Computed values

## Mn3Sn2 in Pnma, (011) face
r2SCAN results
vacuum work function: 4.3 eV

## Ag2Se3SnTeZn in Cm
r2SCAN+rVV10 results
volume: 27 Å³/atom

## AuBaLaS3 in Cmcm
HSE06 results
calculated minimum direct band gap: 2.71 eV
calculated band gap with SOC: 2.53 eV

## B4O11Sc2Sr2 in P-1
r2SCAN results
bulk modulus K: 114 GPa

## AlGeO3 in P-31m, neutral O vacancy (V_O), O-rich
r2SCAN results
defect formation enthalpy ΔHf: 4.8 eV

## Ag3Ga20InS32 in I-42m
HSE06 results
net spin moment: 0.0 Bohr magnetons per atom

## Co2Gd3Ge7 in Cmmm
r2SCAN, harmonic results
lowest Γ-point optical phonon frequency (r2SCAN, negative if imaginary): 43 1/cm
highest Γ-point phonon frequency without LO-TO splitting (r2SCAN): 302 1/cm
DFT (r2SCAN) frequency of the lowest-lying period-doubling lattice mode (imaginary taken as negative): -78 1/cm
largest imaginary phonon frequency (r2SCAN, given as negative, 0 if none): -78 1/cm
phonon cutoff frequency from r2SCAN: 307 1/cm

## AuFePd2 in P4/mmm
r2SCAN results
maximum local moment m_max: 3.43 Bohr magnetons
saturation magnetisation μ_0M_s: 0.75 T
magnitude of the spin polarisation P at the Fermi energy: 40 %
magnetic energy difference ΔE = E_other − EFM (lowest-energy other order): 13 meV per magnetic atom

## Ba2Sn in Pnma
r2SCAN+rVV10 results
bulk modulus K: 22 GPa

## OII-hafnium oxide
the study of doping limits (r2SCAN, against HSE06's band edges) results
n-type Fermi-level pinning position below the conduction band edge: -0.24 eV
p-type doping limit above the VBM: 1.35 eV

## Au6Si2Y in P4/mmm
r2SCAN results
shear modulus of elasticity: 24 GPa
Young's modulus: 69 GPa

## LiBi in P4/mmm
r2SCAN+rVV10 results
bulk modulus K: 39 GPa

## BaO5Sr4 in C2/m
r2SCAN+U results
ρ: 5.24 g/cm³
formation energy with respect to competing phases: 17 meV atom⁻¹

## inverse spinel MgGa2O4 in Imma
r2SCAN results
Debye velocity vD: 4.81 km s⁻¹
max. P-wave velocity VP over all directions: 8.40 km s⁻¹
minimum sound velocity over all directions: 3.60 km s⁻¹
polycrystalline specific acoustic impedance ρv_L: 42.1 MRayl
minimum lattice thermal conductivity at 300 K (Cahill model): 1.47 W/m·K

## BaO12SeSi3Sm4 in P63
the study of doping limits (r2SCAN, against HSE06's band edges) results
n-type Fermi-level pinning position below the conduction band edge: 1.32 eV
p-type doping limit above the VBM: 1.68 eV

## LaFe3Al2 in Cmmm
r2SCAN results
bulk modulus K: 91 GPa

## magnesium orthovanadate in Cmce
derived from HSE06, and from the study of self-trapping (r2SCAN, with the carrier's self-interaction removed), with any spin-orbit correction results
calculated bandgap with any SOC correction, minus the depth of the hole polaron level: 3.26 eV

## B4C16N16RhZn in C2/m
r2SCAN+rVV10 results
shear modulus of elasticity: 9 GPa
Young's modulus: 23 GPa

## Pd6CuTe in Fm-3m
r2SCAN results
volume: 15 Å³/atom

## Mg2Rh3Sb in P-3m1
r2SCAN results
E_surf for the lowest-energy termination of the most easily formed face: 1.07 J/m2
work function Φ for the most stable facet and termination: 4.47 eV

## ε-InNi in P6/mmm
r2SCAN results
net spin moment: 0.0 Bohr magnetons per atom

## GeTe3Zr in Pnma
r2SCAN results
formation enthalpy: -0.6 eV/atom

## PdPS in Pbcn, (100) surface
band alignment (HSE06, as a correction to r2SCAN+rVV10) results
HER driving force of conduction-band electrons at pH 7 from HSE06: -0.26 eV
depth of the valence band edge below the water oxidation level at pH 7 with the HSE06 hybrid functional: 0.79 eV
limiting overpotential available for splitting neutral water on the most stable crystal face at the HSE06 level: -0.26 eV

## Zr2NiGa3 in Cm, (20-1) surface
the study of adsorption in HSE06+D4 (starting from r2SCAN's structures) results
H adsorption energy (HSE06+D4): -0.64 eV
N adsorption energy (HSE06+D4): -1.80 eV
ΔE_H* − ΔE_N* at the HSE06-D4 level: 1.16 eV